DFT results

Task: estimate the r²SCAN result for a random alloy of SrPt0.5Cu1.5Sb2 in P4/nmm (remark: The cell didn't keep the structure that is given, since the atoms of one kind of site moved 0.24 Å together, so its values are those of a distorted form).
Answer: mean Pt–Sb bond distance in the given structure 2.70 angstrom and mean Cu–Sb bond distance in the given structure 2.67 angstrom

Task: estimate the r2SCAN+U result for a disordered solid solution of V$_{0.75}$Ti$_{0.25}$O$_2$ in Pmma, orthorhombic (remark: The cell didn't keep the structure that is given, since the atoms of one kind of site moved 0.11 Å together, so its values are those of a distorted form).
Answer: mean V–O bond distance in the given structure 1.94 angstrom and mean Ti–O bond distance in the given structure 1.96 angstrom

Q: What does r²SCAN give for a disordered solid solution of Cu$_{1.9}$P$_{0.1}$O in Pn$\bar{3}$m, cubic (remark: The cell didn't keep the structure that is given, since its atoms moved up to 1.1 Å from their sites, so its values are those of a distorted form)?
A: The mean Cu–O bond distance in the given structure is 1.85 angstrom and the mean P–O bond distance in the given structure is 2.09 angstrom.

Task: estimate the r²SCAN result for a random alloy of LuBiSn2O7 in Fd-3m (remark: The cell didn't keep the structure that is given, since the atoms of one kind of site moved 0.22 Å together, so its values are those of a distorted form).
Answer: mean Lu–O bond distance in the given structure 2.44 angstrom and mean Bi–O bond distance in the given structure 2.54 angstrom

Task: estimate the r2SCAN+rVV10 result for a disordered solid solution of HfSe$_{1.926}$O$_{0.074}$ in P$\bar{3}$m1, trigonal (remark: The cell didn't keep the structure that is given, since its atoms moved up to 0.9 Å from their sites, so its values are those of a distorted form).
Answer: mean Hf–Se bond distance in the given structure 2.67 angstrom and mean Hf–O bond distance in the given structure 2.10 angstrom

Q: What does r2SCAN+rVV10 give for a random alloy of Pb0.5La0.5Se in Fm-3m (remark: The cell didn't keep the structure that is given, since its atoms moved up to 1.4 Å from their sites, so its values are those of a distorted form)?
A: The mean Pb–Se bond distance in the given structure is 3.24 angstrom and the mean La–Se bond distance in the given structure is 3.08 angstrom.

Q: What does r2SCAN+rVV10 give for a disordered solid solution of SnTe$_{0.233}$As$_{0.767}$ in Fm$\bar{3}$m, cubic (remark: The cell didn't keep the structure that is given, since the atoms of one kind of site moved 0.17 Å together and it was strained by 5%, so its values are those of a distorted form)?
A: The mean Sn–Te bond distance in the given structure is 3.10 angstrom and the mean Sn–As bond distance in the given structure is 2.95 angstrom.

Q: What does r²SCAN give for a disordered solid solution of BaZr$_{0.095}$Ti$_{0.905}$O$_3$ in Pm$\bar{3}$m, cubic (remark: The cell didn't keep the structure that is given, since the atoms of one kind of site moved 0.13 Å together, so its values are those of a distorted form)?
A: The mean Zr–O bond distance in the given structure is 2.10 angstrom and the mean Ti–O bond distance in the given structure is 2.02 angstrom.

Task: estimate the r²SCAN result for a disordered solid solution of Zn$_{0.933}$Sn$_{0.067}$O in P6$_3$mc, hexagonal (remark: The cell didn't keep the structure that is given, since its atoms moved up to 1.1 Å from their sites, so its values are those of a distorted form; The semilocal gap was 0.29 eV narrower at other k-points than at the end members' valleys, so the gap is too wide by about that).
Answer: mean Zn–O bond distance in the given structure 1.98 angstrom and mean Sn–O bond distance in the given structure 2.28 angstrom

Q: What does r²SCAN give for a disordered solid solution of TeO$_{1.5}$S$_{0.5}$ in P4$_1$2$_1$2, tetragonal (remark: The cell didn't keep the structure that is given, since its atoms moved up to 1.8 Å from their sites, so its values are those of a distorted form)?
A: The mean Te–O bond distance in the given structure is 1.89 angstrom and the mean Te–S bond distance in the given structure is 2.35 angstrom.

Q: What does r²SCAN give for a disordered solid solution of Au$_{0.75}$Fe$_{0.25}$ in Im$\bar{3}$m, cubic (remark: The cell didn't keep the structure that is given, since it was strained by 20%, so its values are those of a distorted form)?
A: The bond length ⟨Au–Au⟩ is 2.89 angstrom, the mean Au–Fe bond distance in the given structure is 2.84 angstrom and the bond length ⟨Fe–Fe⟩ is 2.73 angstrom.

Task: estimate the r²SCAN result for a disordered solid solution of Ru$_{0.25}$Ti$_{0.75}$ in P6$_3$/mmc, hexagonal (remark: The cell didn't keep the structure that is given, since the atoms of one kind of site moved 0.43 Å together, its atoms lie 0.42 Å (rms) from their sites and it was strained by 11%, so its values are those of a distorted form).
Answer: bond length ⟨Ru–Ru⟩ 2.94 angstrom, mean Ru–Ti bond distance in the given structure 2.82 angstrom and bond length ⟨Ti–Ti⟩ 2.92 angstrom

Task: estimate the r2SCAN+rVV10 result for a disordered solid solution of BN$_{0.875}$P$_{0.125}$ in P6$_3$/mmc, hexagonal (remark: The cell didn't keep the structure that is given, since its atoms moved up to 1.7 Å from their sites, so its values are those of a distorted form).
Answer: mean B–N bond distance in the given structure 1.45 angstrom and mean B–P bond distance in the given structure 1.88 angstrom

Task: estimate the r2SCAN+rVV10 result for a disordered solid solution of Ge$_{0.875}$Cd$_{0.125}$Se in Pnma, orthorhombic (remark: The cell didn't keep the structure that is given, since its atoms moved up to 1.0 Å from their sites, the atoms of one kind of site moved 0.71 Å together and it was strained by 10%, so its values are those of a distorted form).
Answer: mean Ge–Se bond distance in the given structure 2.55 angstrom and mean Cd–Se bond distance in the given structure 2.69 angstrom

Task: estimate the r²SCAN result for a disordered solid solution of RhIn$_{0.5}$Ga$_{0.5}$ in Pm$\bar{3}$m, cubic (remark: The cell didn't keep the structure that is given, since it was strained by 4%, so its values are those of a distorted form).
Answer: mean Rh–In bond distance in the given structure 2.74 angstrom and mean Rh–Ga bond distance in the given structure 2.65 angstrom

Q: What does r²SCAN give for a random alloy of Sr0.381Ba0.619TiO3 in Pm-3m (remark: The cell didn't keep the structure that is given, since the atoms of one kind of site moved 0.11 Å together, so its values are those of a distorted form)?
A: The mean Sr–O bond distance in the given structure is 2.79 angstrom and the mean Ba–O bond distance in the given structure is 2.83 angstrom.